Simulation summary

Formula	Symmetry	Functional	Result
Ti2AlN	No. 166	GGA-PBEsol	E_f -1.23 eV per atom
Ag2GeS2Te	No. 36	HSE06	ρ_calc 5.202 g/cm3; average nearest-neighbor distance 2.386 Å; a 12.10 Å; b 7.297 Å; c lattice constant 6.942 Å; average distance between Te and its 4 nearest neighbours 2.739 Å